Simulation summary

With PET-OMat-S+D3(BJ) (machine-learned potential), we obtain for HfS$_6$Zr$_2$ [P-3m1, No. 164] a volume of 18.3 A^3/atom.